Within PBEsol on HSE06 geometries, Rh in an interstitial position in beta-silicon nitride (charge -2, spin 1/2, about C3h symmetry, nucleus: Rh with 3 Si at 2.45 to 2.47 Å and 3 N at 2.55 to 2.58 Å, part of the defect and with the most spin) (remark: transition-metal guests' couplings missed their lab check; this charge is never the stable one; the orbital term is left out, and may be large) is found to have an anisotropic ¹⁰³Rh hyperfine constant b (A∥ = a + 2b) of 0.70 MHz.